Calculated properties

r2SCAN gives In3GaN4 in Pm-3m a volume of 12 Å^3/atom.
PBEsol gives Ir2CoMoHf2Si3 in Amm2 a heat of formation of -0.9 eV atom⁻¹.
r2SCAN gives BiTaLi2O6 in R3 a lattice parameter a of 5.213 Å, a c of 14.03 Å, a ρ of 7.540 g/cm³, a mean nearest-neighbour (NN) spacing of 1.976 Å, a shortest Ta–X distance (X in the first shell) of 1.945 Å and a longest center-to-vertex distance in the Ta coordination polyhedron of 2.037 Å.
HSE06 predicts that CaInCl3 in R3m has a theoretical smallest direct gap of 4.740 eV, a Hill-averaged shear modulus G_H of 10.14 GPa, a polycrystalline Young's modulus (Hill) of 26.13 GPa, a c11 of 35.64 GPa, a c12 of 14.43 GPa and a c13 of 14.84 GPa.
PBEsol gives AuNi2Ti in P4/mmm a volume of 13 Å^3/atom.
PBEsol gives GaAlMn2N in P4/mmm (keeping the Mn2RuGaN lattice) a N(E) within ~0.2 eV of E_F of 0.778 states/eV per atom, an electron spin polarization in an energy window around E_F of -20.63 %, a highest spin moment of any atom of 1.385 μ_B, an E_MCA (positive: easy axis, negative: easy plane) of 0.014 meV per atom, a uniaxial magnetocrystalline anisotropy constant K_u (positive for easy axis) of 0.199 MJ/m³ and an orbital magnetic moment of the most magnetic element of 0.010 μ_B.
HSE06 predicts that SnSr3Te4 in Pmm2 (+2% axial strain in the [001] direction) has a volume of 37 Å^3/atom.
SOGGA predicts that Cu3Hf4 in I4/mmm has a theoretical E_g of 0.0 eV.
HSE06 predicts that ordered SrZr0.5Ti0.5O3 in Fm-3m has a theoretical E_g of 4.0 eV.
HSE06 gives ordered Ta0.5Nb0.5Pd3 in P-6m2 ((11-20) biaxial strain, ε = +1%) a theoretical E_g of 0.0 eV.
PBEsol+DMFT predicts that MnGe in P213 (+3% [001] uniaxial strain, lateral dimensions fixed) has a largest local d moment surviving at long times in the paramagnet of 1.448 μ_B, a largest instantaneous d-electron local moment of 2.387 μ_B and an effective mass enhancement of 3.092.
PBEsol gives W3Co in Fm-3m a volume of 15 Å^3/atom.
PBEsol predicts that Cs2HAuBr6 in I4/mmm (keeping the Cs2HAuI6 lattice) has a theoretical smallest direct gap of 1.299 eV.
r²SCAN+SOC gives Al2TiLaO6 in P4/mmm a N(E) within ~0.2 eV of E_F of 0.132 states/eV per atom, a highest spin moment of any atom of 1.030 μ_B and a highest atom-resolved orbital moment m_L in absolute value of 0.020 μ_B.
WC gives Li2MoF6 in P312 a net spin moment of 0.2 Bohr magnetons per atom.
BEEF-vdW gives Nb3Ta7 in C2/m a N(E) within ~0.2 eV of E_F of 1.441 states/eV per atom.